{"compound": "InGaZnO4 (amorphous, low density, 5.53 g/cm³)", "system": "O atom (bonded to 1 In, 1 Ga and 2 Zn at 1.91 to 2.41 Å), defect-free, quenched sample 6", "method": "HSE06 on r2SCAN geometries", "remark": "such values missed their lab check; a learned potential made the glass", "quadrupole coupling C_Q of ¹⁷O [MHz]": 2.82}